Relaxed structures from a DFT study of an adatom of N on free-standing monolayer MoSi2N4

They can include metastable forms and reference structures, such as a clean host or a free molecule. Learned potentials proposed many of the starting structures, and made any amorphous part.

A slab (Mo36N145Si72, net moment 1 μB), relaxed in r2SCAN+rVV10:
253
Lattice="17.3378 0 0 -8.6689 15.015 0 0 0 23" pbc="T T F"
N 1.443 0.833 7.42
N 4.333 0.834 7.412
N 7.224 0.834 7.41
N 10.115 0.834 7.412
N 13.005 0.833 7.42
N 15.893 0.83 7.429
N -0.001 3.332 7.417
N 2.889 3.335 7.41
N 5.779 3.336 7.408
N 8.669 3.336 7.408
N 11.559 3.335 7.411
N 14.449 3.332 7.417
N -1.445 5.837 7.411
N 1.444 5.837 7.41
N 4.334 5.838 7.407
N 7.224 5.838 7.406
N 10.114 5.838 7.407
N 13.004 5.837 7.41
N -2.89 8.341 7.411
N 0 8.341 7.411
N 2.889 8.342 7.409
N 5.779 8.341 7.407
N 8.669 8.341 7.407
N 11.559 8.342 7.409
N -4.336 10.845 7.412
N -1.445 10.845 7.411
N 1.446 10.845 7.412
N 4.337 10.846 7.415
N 7.224 10.845 7.416
N 10.111 10.846 7.415
N -5.783 13.348 7.418
N -2.891 13.347 7.412
N 0.001 13.347 7.412
N 2.893 13.348 7.418
N 5.782 13.348 7.427
N 8.666 13.348 7.427
Si -0.001 1.665 7.92
Si 2.889 1.667 7.908
Si 5.779 1.668 7.905
Si 8.669 1.668 7.905
Si 11.56 1.667 7.908
Si 14.449 1.665 7.92
Si -1.445 4.169 7.908
Si 1.444 4.169 7.907
Si 4.334 4.17 7.904
Si 7.224 4.17 7.903
Si 10.114 4.17 7.904
Si 13.004 4.169 7.907
Si -2.89 6.673 7.906
Si 0 6.673 7.906
Si 2.889 6.673 7.903
Si 5.779 6.673 7.902
Si 8.669 6.673 7.902
Si 11.559 6.673 7.903
Si -4.335 9.176 7.906
Si -1.445 9.176 7.907
Si 1.445 9.176 7.906
Si 4.335 9.176 7.905
Si 7.224 9.175 7.904
Si 10.113 9.176 7.905
Si -5.781 11.679 7.91
Si -2.89 11.679 7.907
Si 0.001 11.679 7.907
Si 2.891 11.679 7.91
Si 5.781 11.678 7.918
Si 8.667 11.678 7.918
Si -7.227 14.181 7.92
Si -4.336 14.181 7.909
Si -1.445 14.18 7.906
Si 1.446 14.181 7.909
Si 4.337 14.181 7.92
Si 7.224 14.179 7.932
N 2.888 1.669 9.643
N 5.779 1.668 9.64
N 8.669 1.668 9.64
N 11.56 1.669 9.643
N -1.445 4.172 9.643
N 1.445 4.17 9.642
N 4.334 4.17 9.638
N 7.224 4.169 9.637
N 10.114 4.17 9.638
N 13.003 4.17 9.642
N -2.89 6.674 9.641
N 0 6.674 9.641
N 2.889 6.673 9.638
N 5.779 6.671 9.636
N 8.669 6.671 9.636
N 11.559 6.673 9.638
N -4.334 9.176 9.64
N -1.445 9.176 9.641
N 1.445 9.176 9.64
N 4.334 9.175 9.639
N 7.224 9.173 9.638
N 10.114 9.175 9.639
N -5.78 11.678 9.644
N -2.89 11.679 9.642
N 0 11.679 9.642
N 2.89 11.678 9.644
N -4.336 14.181 9.643
N -1.445 14.18 9.64
N 1.447 14.181 9.643
N -0.003 1.663 9.654
N 14.451 1.663 9.654
N 5.782 11.681 9.651
N 8.666 11.681 9.651
N -7.232 14.181 9.655
N 4.342 14.181 9.655
N 7.224 14.177 9.671
Mo 2.889 0.001 10.889
Mo 5.779 0 10.885
Mo 8.669 0 10.885
Mo 11.559 0.001 10.889
Mo -1.445 2.509 10.887
Mo 1.447 2.504 10.888
Mo 4.335 2.502 10.885
Mo 7.224 2.502 10.883
Mo 10.113 2.502 10.885
Mo 13.001 2.504 10.888
Mo -2.891 5.007 10.886
Mo 0.001 5.007 10.886
Mo 2.891 5.006 10.883
Mo 5.78 5.004 10.881
Mo 8.668 5.004 10.881
Mo 11.557 5.006 10.883
Mo -4.335 7.508 10.884
Mo -1.445 7.508 10.885
Mo 1.445 7.508 10.884
Mo 4.335 7.506 10.881
Mo 7.224 7.504 10.881
Mo 10.113 7.506 10.881
Mo -5.779 10.009 10.886
Mo -2.89 10.01 10.885
Mo 0 10.01 10.885
Mo 2.89 10.009 10.886
Mo 5.78 10.005 10.883
Mo 8.668 10.005 10.883
Mo -7.223 12.51 10.892
Mo -4.335 12.512 10.887
Mo -1.445 12.513 10.885
Mo 1.445 12.512 10.887
Mo 4.334 12.51 10.892
Mo 7.224 12.514 10.914
Mo 5.787 15.007 10.916
Mo 8.661 15.007 10.916
N -0.006 1.678 12.131
N 2.892 1.67 12.133
N 5.78 1.669 12.128
N 8.668 1.669 12.128
N 11.556 1.67 12.133
N 14.454 1.678 12.131
N -1.445 4.176 12.133
N 1.449 4.177 12.13
N 4.336 4.171 12.127
N 7.224 4.17 12.126
N 10.112 4.171 12.127
N 12.999 4.177 12.13
N -2.891 6.675 12.13
N 0.001 6.675 12.13
N 2.891 6.674 12.127
N 5.78 6.671 12.125
N 8.668 6.671 12.125
N 11.557 6.674 12.127
N -4.335 9.175 12.13
N -1.445 9.177 12.13
N 1.445 9.175 12.13
N 4.334 9.17 12.127
N 7.224 9.169 12.126
N 10.114 9.17 12.127
N -5.777 11.676 12.133
N -2.889 11.678 12.13
N -0.001 11.678 12.13
N 2.888 11.676 12.133
N 5.774 11.662 12.13
N 8.674 11.662 12.13
N -7.217 14.18 12.136
N -4.332 14.182 12.13
N -1.445 14.181 12.129
N 1.443 14.182 12.13
N 4.327 14.18 12.136
N 7.224 14.174 12.216
Si 0.06 1.73 13.836
Si 14.388 1.73 13.836
Si 2.899 1.671 13.867
Si 5.781 1.669 13.863
Si 8.667 1.669 13.863
Si 11.549 1.671 13.867
Si -1.445 4.188 13.866
Si 1.46 4.194 13.864
Si 4.339 4.173 13.861
Si 7.224 4.17 13.86
Si 10.109 4.173 13.861
Si 12.988 4.194 13.864
Si -2.891 6.682 13.864
Si 0.001 6.682 13.864
Si 2.894 6.679 13.861
Si 5.78 6.671 13.859
Si 8.668 6.671 13.859
Si 11.554 6.679 13.861
Si -4.334 9.178 13.864
Si -1.445 9.18 13.864
Si 1.444 9.178 13.864
Si 4.331 9.167 13.861
Si 7.224 9.169 13.861
Si 10.117 9.167 13.861
Si -5.776 11.675 13.869
Si -2.889 11.679 13.865
Si -0.001 11.679 13.865
Si 2.887 11.675 13.869
Si 5.766 11.653 13.86
Si 8.682 11.653 13.86
Si -7.216 14.169 13.866
Si -4.329 14.179 13.865
Si -1.445 14.181 13.863
Si 1.44 14.179 13.865
Si 4.326 14.169 13.866
Si 7.224 14.134 14.062
N 15.893 0.94 14.314
N 1.445 0.838 14.361
N 4.338 0.834 14.362
N 7.224 0.834 14.359
N 10.11 0.834 14.362
N 13.003 0.838 14.361
N 2.894 3.341 14.36
N 5.781 3.337 14.358
N 8.667 3.337 14.358
N 11.554 3.341 14.36
N 0.015 3.371 14.365
N 14.433 3.371 14.365
N 4.336 5.84 14.356
N 7.224 5.837 14.356
N 10.112 5.84 14.356
N -1.445 5.851 14.362
N 1.45 5.854 14.361
N 12.999 5.854 14.361
N -2.889 8.346 14.361
N -0.001 8.346 14.361
N 2.887 8.34 14.359
N 5.778 8.336 14.356
N 8.67 8.336 14.356
N 11.561 8.34 14.359
N -4.331 10.843 14.362
N -1.445 10.846 14.361
N 1.441 10.843 14.362
N 4.323 10.826 14.361
N 7.224 10.834 14.354
N 10.125 10.826 14.361
N -5.767 13.345 14.363
N -2.886 13.347 14.36
N -0.003 13.347 14.36
N 2.877 13.345 14.363
N 5.724 13.295 14.357
N 8.724 13.295 14.357
N 15.894 0.134 15.594

A slab (Mo36N145Si72, net moment 3 μB), relaxed in r2SCAN+rVV10:
253
Lattice="17.3378 0 0 -8.6689 15.015 0 0 0 23" pbc="T T F"
N 1.445 0.841 6.861
N 4.334 0.834 6.881
N 7.223 0.835 6.883
N 10.114 0.835 6.882
N 13.004 0.835 6.883
N 15.894 0.834 6.881
N 0 3.339 6.879
N 2.89 3.339 6.879
N 5.779 3.336 6.883
N 8.669 3.337 6.881
N 11.558 3.337 6.881
N 14.448 3.336 6.883
N -1.445 5.84 6.881
N 1.445 5.841 6.878
N 4.335 5.84 6.881
N 7.225 5.839 6.882
N 10.114 5.84 6.881
N 13.003 5.839 6.882
N -2.89 8.342 6.881
N 0 8.342 6.878
N 2.889 8.342 6.878
N 5.78 8.342 6.88
N 8.669 8.343 6.883
N 11.558 8.343 6.883
N -4.333 10.843 6.879
N -1.444 10.844 6.878
N 1.445 10.845 6.878
N 4.333 10.844 6.878
N 7.223 10.843 6.879
N 10.114 10.845 6.881
N -5.774 13.344 6.861
N -2.888 13.347 6.879
N 0 13.348 6.881
N 2.889 13.348 6.881
N 5.777 13.347 6.879
N 8.663 13.344 6.861
Si -7.224 14.181 7.338
Si 0.002 1.669 7.374
Si 2.888 1.669 7.374
Si 5.778 1.668 7.378
Si 8.668 1.669 7.377
Si 11.559 1.669 7.377
Si 14.45 1.668 7.378
Si -1.445 4.171 7.377
Si 1.445 4.173 7.374
Si 4.334 4.171 7.377
Si 7.224 4.171 7.377
Si 10.114 4.171 7.377
Si 13.003 4.171 7.377
Si -2.89 6.674 7.376
Si 0 6.674 7.375
Si 2.889 6.674 7.374
Si 5.779 6.674 7.376
Si 8.669 6.674 7.377
Si 11.558 6.674 7.377
Si -4.334 9.177 7.377
Si -1.445 9.176 7.375
Si 1.445 9.176 7.374
Si 4.334 9.176 7.374
Si 7.224 9.177 7.376
Si 10.114 9.178 7.378
Si -5.778 11.68 7.374
Si -2.889 11.678 7.374
Si 0 11.679 7.375
Si 2.889 11.679 7.374
Si 5.778 11.678 7.374
Si 8.667 11.68 7.374
Si -4.335 14.179 7.374
Si -1.445 14.181 7.377
Si 1.445 14.182 7.376
Si 4.335 14.181 7.377
Si 7.224 14.179 7.374
N 0.004 1.674 9.109
N 2.885 1.674 9.109
N 5.776 1.667 9.114
N 8.668 1.669 9.112
N 11.559 1.669 9.112
N 14.452 1.667 9.114
N -1.444 4.171 9.112
N 1.445 4.176 9.109
N 4.334 4.171 9.112
N 7.224 4.17 9.112
N 10.114 4.171 9.112
N 13.004 4.17 9.112
N -2.89 6.674 9.111
N 0 6.676 9.109
N 2.889 6.676 9.109
N 5.779 6.674 9.111
N 8.669 6.675 9.112
N 11.558 6.675 9.112
N -4.334 9.177 9.112
N -1.443 9.176 9.109
N 1.445 9.176 9.109
N 4.333 9.176 9.109
N 7.224 9.177 9.112
N 10.114 9.181 9.114
N -5.773 11.68 9.109
N -2.886 11.677 9.109
N 0.001 11.678 9.109
N 2.888 11.678 9.109
N 5.775 11.677 9.109
N 8.663 11.68 9.109
N -7.224 14.181 9.063
N -4.332 14.175 9.109
N -1.445 14.181 9.112
N 1.445 14.181 9.111
N 4.335 14.181 9.112
N 7.222 14.175 9.109
Mo -7.224 12.536 10.343
Mo -8.649 15.004 10.343
Mo -5.8 15.004 10.344
Mo 8.669 0 10.354
Mo 11.558 0 10.354
Mo -1.44 2.504 10.355
Mo 1.445 2.509 10.352
Mo 4.329 2.504 10.355
Mo 7.221 2.501 10.356
Mo 10.114 2.503 10.356
Mo 13.006 2.501 10.356
Mo -2.89 5.006 10.354
Mo 0 5.008 10.353
Mo 2.889 5.008 10.353
Mo 5.779 5.006 10.354
Mo 8.669 5.006 10.356
Mo 11.559 5.006 10.356
Mo -4.334 7.508 10.354
Mo -1.444 7.509 10.353
Mo 1.445 7.509 10.353
Mo 4.334 7.508 10.353
Mo 7.224 7.508 10.354
Mo 10.114 7.512 10.356
Mo -5.776 10.015 10.355
Mo -2.887 10.009 10.353
Mo 0.001 10.01 10.353
Mo 2.889 10.01 10.353
Mo 5.777 10.009 10.353
Mo 8.666 10.015 10.355
Mo -4.329 12.51 10.352
Mo -1.443 12.512 10.353
Mo 1.445 12.512 10.353
Mo 4.332 12.512 10.353
Mo 7.219 12.51 10.352
Mo -2.892 15.011 10.355
Mo 5.781 15.011 10.355
N -7.224 14.181 11.483
N 0.014 1.664 11.596
N 2.876 1.664 11.596
N 5.773 1.665 11.598
N 8.668 1.668 11.598
N 11.559 1.668 11.598
N 14.454 1.665 11.598
N -1.444 4.173 11.595
N 1.445 4.176 11.594
N 4.334 4.173 11.594
N 7.223 4.171 11.598
N 10.114 4.171 11.599
N 13.004 4.171 11.598
N -2.889 6.674 11.597
N 0 6.675 11.597
N 2.889 6.675 11.597
N 5.779 6.674 11.597
N 8.669 6.675 11.598
N 11.559 6.675 11.598
N -4.333 9.176 11.594
N -1.444 9.176 11.597
N 1.445 9.176 11.597
N 4.333 9.176 11.597
N 7.223 9.176 11.594
N 10.114 9.183 11.598
N -5.777 11.693 11.596
N -2.886 11.677 11.594
N 0.001 11.678 11.597
N 2.888 11.678 11.597
N 5.775 11.676 11.594
N 8.667 11.693 11.596
N -4.346 14.172 11.596
N -1.444 14.18 11.595
N 1.445 14.181 11.597
N 4.334 14.18 11.594
N 7.235 14.172 11.596
Si 0.012 1.649 13.33
Si 2.878 1.649 13.33
Si 5.773 1.665 13.335
Si 8.667 1.668 13.334
Si 11.56 1.668 13.334
Si 14.454 1.665 13.335
Si -1.441 4.167 13.331
Si 1.445 4.166 13.332
Si 4.331 4.167 13.331
Si 7.222 4.17 13.334
Si 10.114 4.171 13.335
Si 13.005 4.17 13.334
Si -2.889 6.674 13.333
Si 0 6.673 13.333
Si 2.889 6.673 13.333
Si 5.779 6.674 13.333
Si 8.669 6.676 13.334
Si 11.558 6.676 13.334
Si -4.336 9.182 13.331
Si -1.446 9.177 13.333
Si 1.445 9.176 13.333
Si 4.335 9.177 13.333
Si 7.226 9.182 13.33
Si 10.114 9.184 13.335
Si -5.79 11.699 13.329
Si -2.894 11.681 13.332
Si -0.002 11.679 13.333
Si 2.891 11.679 13.333
Si 5.784 11.681 13.331
Si 8.68 11.699 13.329
Si -4.357 14.181 13.33
Si -1.45 14.18 13.331
Si 1.445 14.181 13.333
Si 4.34 14.18 13.331
Si 7.247 14.181 13.329
N 4.328 0.831 13.829
N 7.221 0.834 13.826
N 10.114 0.835 13.827
N 13.006 0.834 13.826
N 15.899 0.831 13.828
N 0 3.33 13.816
N 2.889 3.33 13.816
N 5.777 3.335 13.826
N 8.668 3.337 13.828
N 11.559 3.337 13.828
N 14.45 3.335 13.826
N -1.445 5.838 13.825
N 1.445 5.837 13.826
N 4.334 5.838 13.825
N 7.224 5.84 13.827
N 10.114 5.84 13.828
N 13.003 5.84 13.827
N -2.891 8.343 13.825
N -0.001 8.342 13.827
N 2.89 8.342 13.827
N 5.781 8.343 13.825
N 8.67 8.345 13.825
N 11.558 8.345 13.826
N -4.34 10.849 13.816
N -1.447 10.846 13.826
N 1.445 10.845 13.827
N 4.336 10.846 13.826
N 7.23 10.849 13.815
N 10.114 10.853 13.828
N -0.002 13.348 13.825
N 2.891 13.348 13.825
N -2.896 13.35 13.816
N 5.786 13.35 13.816
N 1.445 0.85 13.889
N -5.767 13.34 13.887
N 8.656 13.34 13.887
Si -7.224 14.181 14.364
N -7.223 14.175 16.139

A slab (Mo36N145Si72, net moment 1 μB), relaxed in r2SCAN+rVV10:
253
Lattice="17.3378 0 0 -8.6689 15.015 0 0 0 23" pbc="T T F"
N 1.445 0.841 6.861
N 4.334 0.834 6.881
N 7.223 0.835 6.882
N 10.114 0.835 6.881
N 13.004 0.835 6.882
N 15.894 0.834 6.881
N 0 3.339 6.879
N 2.89 3.339 6.879
N 5.779 3.336 6.882
N 8.669 3.337 6.881
N 11.558 3.337 6.881
N 14.448 3.336 6.883
N -1.445 5.84 6.88
N 1.445 5.841 6.878
N 4.335 5.839 6.88
N 7.225 5.839 6.881
N 10.114 5.84 6.881
N 13.003 5.839 6.881
N -2.89 8.342 6.88
N 0 8.342 6.878
N 2.89 8.342 6.878
N 5.78 8.342 6.88
N 8.669 8.342 6.882
N 11.558 8.343 6.882
N -4.333 10.843 6.879
N -1.444 10.844 6.878
N 1.445 10.845 6.878
N 4.333 10.844 6.878
N 7.223 10.843 6.879
N 10.114 10.845 6.881
N -5.774 13.344 6.861
N -2.888 13.347 6.879
N 0 13.348 6.88
N 2.889 13.348 6.88
N 5.777 13.347 6.879
N 8.664 13.344 6.861
Si -7.224 14.181 7.338
Si 0.002 1.669 7.374
Si 2.888 1.669 7.374
Si 5.778 1.668 7.378
Si 8.668 1.669 7.377
Si 11.559 1.669 7.377
Si 14.45 1.668 7.378
Si -1.445 4.171 7.376
Si 1.445 4.173 7.374
Si 4.334 4.171 7.376
Si 7.224 4.171 7.377
Si 10.114 4.171 7.377
Si 13.003 4.171 7.377
Si -2.89 6.674 7.376
Si 0 6.674 7.374
Si 2.89 6.674 7.374
Si 5.78 6.674 7.376
Si 8.669 6.674 7.377
Si 11.558 6.674 7.377
Si -4.334 9.177 7.376
Si -1.445 9.176 7.374
Si 1.445 9.176 7.374
Si 4.334 9.176 7.374
Si 7.224 9.177 7.376
Si 10.114 9.178 7.378
Si -5.778 11.68 7.374
Si -2.889 11.678 7.374
Si 0 11.679 7.374
Si 2.889 11.679 7.374
Si 5.778 11.678 7.374
Si 8.668 11.68 7.374
Si -4.335 14.179 7.374
Si -1.445 14.181 7.376
Si 1.445 14.182 7.376
Si 4.335 14.181 7.376
Si 7.225 14.179 7.374
N 0.004 1.674 9.109
N 2.885 1.674 9.109
N 5.776 1.667 9.113
N 8.668 1.669 9.112
N 11.559 1.669 9.112
N 14.452 1.667 9.113
N -1.444 4.171 9.112
N 1.445 4.176 9.109
N 4.334 4.171 9.112
N 7.224 4.17 9.112
N 10.114 4.171 9.112
N 13.004 4.17 9.112
N -2.89 6.674 9.11
N 0 6.676 9.109
N 2.889 6.675 9.109
N 5.779 6.674 9.11
N 8.67 6.674 9.112
N 11.558 6.674 9.112
N -4.334 9.177 9.112
N -1.443 9.176 9.109
N 1.445 9.176 9.108
N 4.333 9.176 9.109
N 7.224 9.177 9.112
N 10.114 9.18 9.113
N -5.773 11.68 9.109
N -2.886 11.677 9.109
N 0.001 11.678 9.109
N 2.888 11.678 9.109
N 5.775 11.677 9.108
N 8.663 11.68 9.109
N -7.224 14.181 9.063
N -4.332 14.175 9.109
N -1.445 14.181 9.112
N 1.445 14.181 9.11
N 4.335 14.181 9.112
N 7.222 14.175 9.109
Mo -7.224 12.536 10.343
Mo -8.649 15.004 10.343
Mo -5.8 15.004 10.343
Mo 8.669 0 10.354
Mo 11.558 0 10.354
Mo -1.44 2.504 10.355
Mo 1.445 2.509 10.352
Mo 4.329 2.504 10.355
Mo 7.221 2.501 10.356
Mo 10.114 2.503 10.355
Mo 13.006 2.501 10.356
Mo -2.89 5.006 10.354
Mo 0 5.008 10.353
Mo 2.889 5.008 10.353
Mo 5.779 5.006 10.354
Mo 8.669 5.006 10.355
Mo 11.559 5.006 10.355
Mo -4.334 7.508 10.354
Mo -1.444 7.508 10.353
Mo 1.445 7.509 10.353
Mo 4.334 7.508 10.353
Mo 7.224 7.508 10.354
Mo 10.114 7.512 10.356
Mo -5.776 10.015 10.355
Mo -2.887 10.009 10.353
Mo 0.001 10.01 10.353
Mo 2.889 10.01 10.353
Mo 5.777 10.009 10.352
Mo 8.666 10.015 10.355
Mo -4.329 12.51 10.352
Mo -1.443 12.511 10.352
Mo 1.445 12.512 10.353
Mo 4.332 12.512 10.352
Mo 7.219 12.51 10.352
Mo -2.892 15.011 10.355
Mo 5.781 15.011 10.355
N -7.224 14.181 11.483
N 0.014 1.664 11.596
N 2.876 1.664 11.596
N 5.773 1.665 11.598
N 8.668 1.668 11.598
N 11.559 1.668 11.598
N 14.454 1.665 11.598
N -1.444 4.173 11.594
N 1.445 4.176 11.594
N 4.334 4.173 11.594
N 7.223 4.171 11.598
N 10.114 4.171 11.599
N 13.004 4.171 11.598
N -2.889 6.674 11.597
N 0 6.675 11.597
N 2.889 6.675 11.597
N 5.779 6.674 11.597
N 8.669 6.675 11.598
N 11.559 6.675 11.598
N -4.333 9.176 11.594
N -1.444 9.176 11.597
N 1.445 9.176 11.597
N 4.333 9.176 11.597
N 7.223 9.176 11.594
N 10.114 9.183 11.598
N -5.777 11.693 11.596
N -2.885 11.676 11.594
N 0.001 11.678 11.597
N 2.888 11.678 11.597
N 5.775 11.676 11.594
N 8.667 11.693 11.596
N -4.346 14.172 11.596
N -1.444 14.18 11.594
N 1.445 14.181 11.597
N 4.334 14.18 11.594
N 7.235 14.172 11.596
Si 0.012 1.649 13.33
Si 2.878 1.649 13.33
Si 5.773 1.665 13.334
Si 8.667 1.668 13.334
Si 11.56 1.668 13.334
Si 14.454 1.665 13.334
Si -1.441 4.167 13.33
Si 1.445 4.166 13.331
Si 4.331 4.167 13.33
Si 7.222 4.17 13.334
Si 10.114 4.171 13.334
Si 13.005 4.17 13.334
Si -2.889 6.674 13.333
Si 0 6.672 13.333
Si 2.889 6.672 13.332
Si 5.779 6.674 13.332
Si 8.669 6.676 13.334
Si 11.558 6.676 13.334
Si -4.336 9.182 13.33
Si -1.446 9.177 13.333
Si 1.445 9.176 13.333
Si 4.335 9.177 13.332
Si 7.226 9.182 13.33
Si 10.114 9.184 13.334
Si -5.79 11.699 13.329
Si -2.894 11.681 13.331
Si -0.002 11.679 13.333
Si 2.891 11.679 13.332
Si 5.784 11.681 13.331
Si 8.68 11.699 13.329
Si -4.357 14.181 13.329
Si -1.45 14.18 13.33
Si 1.445 14.181 13.333
Si 4.34 14.18 13.33
Si 7.247 14.181 13.329
N 4.328 0.831 13.828
N 7.221 0.834 13.826
N 10.114 0.835 13.827
N 13.006 0.834 13.826
N 15.899 0.831 13.828
N 0 3.33 13.816
N 2.889 3.33 13.816
N 5.777 3.335 13.825
N 8.668 3.337 13.828
N 11.559 3.337 13.828
N 14.45 3.335 13.826
N -1.445 5.838 13.825
N 1.445 5.837 13.826
N 4.334 5.838 13.825
N 7.224 5.84 13.827
N 10.114 5.84 13.828
N 13.003 5.84 13.827
N -2.891 8.343 13.825
N -0.001 8.342 13.827
N 2.89 8.342 13.826
N 5.781 8.343 13.825
N 8.67 8.345 13.825
N 11.558 8.345 13.826
N -4.34 10.849 13.816
N -1.447 10.846 13.826
N 1.445 10.845 13.826
N 4.336 10.846 13.826
N 7.23 10.849 13.815
N 10.114 10.853 13.828
N -0.002 13.348 13.825
N 2.891 13.348 13.825
N -2.896 13.35 13.816
N 5.786 13.35 13.816
N 1.445 0.85 13.889
N -5.767 13.34 13.887
N 8.656 13.34 13.887
Si -7.224 14.181 14.364
N -7.222 14.175 16.139
